First-principles data

- PbSi4CGe4 in Imm2, +1% biaxial strain in the (001) plane: LDA volume 19.8 Å³ per atom